Simulation summary

We ran a learned potential, on a structure that the potential relaxed and DFT didn't on ZnSc3H5 [P4/mmm] and found that its V_MLIP (MLIP-relaxed geometry, not DFT-relaxed) is 9.98 Å³/atom, its formation energy from a machine-learning potential on its own relaxed structure without DFT relaxation is -0.542 eV per atom and its MLP-predicted formation energy with respect to competing phases for a structure relaxed by the MLP only, without DFT is 111 meV per atom.
We ran a learned potential, on a structure that the potential relaxed and DFT didn't on Sc2BS [R-3m] and found that its V_MLIP (MLIP-relaxed geometry, not DFT-relaxed) is 16.13 Å³/atom, its formation energy from a machine-learning potential on its own relaxed structure without DFT relaxation is -1.191 eV per atom and its MLP-predicted formation energy with respect to competing phases for a structure relaxed by the MLP only, without DFT is 217 meV per atom.
When Zr2Te [P4/nmm] is calculated with a learned potential, on a structure that the potential relaxed and DFT didn't, the V_MLIP (MLIP-relaxed geometry, not DFT-relaxed) is 24.23 Å³/atom, the formation energy from a machine-learning potential on its own relaxed structure without DFT relaxation is -0.673 eV per atom and the MLP-predicted formation energy with respect to competing phases for a structure relaxed by the MLP only, without DFT is 85 meV per atom.
We ran a learned potential, on a structure that the potential relaxed and DFT didn't on SnGa2La2BaO8 [P21] and found that its V_MLIP (MLIP-relaxed geometry, not DFT-relaxed) is 15.18 Å³/atom, its formation energy from a machine-learning potential on its own relaxed structure without DFT relaxation is -2.847 eV per atom and its MLP-predicted formation energy with respect to competing phases for a structure relaxed by the MLP only, without DFT is 61 meV per atom.